According to SOGGA, PbMoSe3Te in Pm has a DOS within ~0.2 eV of E_F of 0.658 states/eV per atom. At the rVV10 level, SiBr4 in C2/c (at 8 gigapascals) shows a hole effective mass (harmonic mean over directions) of 1.150 m_0. According to SevenNet-l3i5 (machine-learned potential), RuRhCo2Al4 in I4/mmm has a minimum optical phonon frequency ω_min at the Γ point (imaginary modes negative) of 132.7 1/cm. At the rev-vdW-DF2 level, SnAu2H8 in P-1 (-0.8% uniaxial strain along [100]) shows an average volume per atom of 11.3 Å^3/atom. At the HSE level, HfAg3 in P4/nmm shows a calculated E_gap of 0.00 eV. According to HSE, NaLiSc2S4 in P3m1 ((0001) in-plane biaxial strain of -4.5%) has a unit-cell edge length a of 3.542 Å, a lattice parameter c of 26.38 Å, a ρ_calc of 2.874 g/cm^3, a mean nearest-neighbour (NN) spacing of 2.580 Å, a shortest Li–X distance (X in the first shell) of 2.579 Å and a longest Li bond length in the first coordination shell of 2.694 Å. At the GGA-PBEsol level, Gd3Pt2In3 in P-62m shows an average volume per atom of 23.1 Å^3/atom. According to HSEsol, Fe2Si8As3P5 in P1 (P1 order with 47% unlike pairs) (remark: doubtful: it includes the strain energy of another functional's geometry) has a relative energy taking the P1 atomic ordering with 58% unlike-species pairs as zero of 4.793 meV atom⁻¹. At the GGA-PBEsol level, t-LaVO4 (uniaxial [100] strain of +2%, laterally clamped) shows an average electron effective mass of 1.20 m_0. At the GGA-PBEsol level, Cr3Fe2Pt in P3m1 shows a DOS within ~0.2 eV of E_F of 1.219 states/eV per atom, a spin polarisation in the vicinity of the Fermi level of -0.79 % and a highest spin moment of any atom of 0.257 μB. At the MS-PBEl level, AuNiSn in P-62m ((11-20) in-plane biaxial strain of -0.8%) shows a DOS within ~0.2 eV of E_F of 0.536 states/eV per atom. At the GGA-PBEsol level, Ti2MoGe2Si4 in C222 ((100) in-plane biaxial strain of +1.5%) shows a DOS within ~0.2 eV of E_F of 0.319 states/eV per atom, an elastic strain energy of 7.917 meV atom⁻¹ and an average of the two in-plane principal stresses (tension taken as positive) of 5.796 GPa.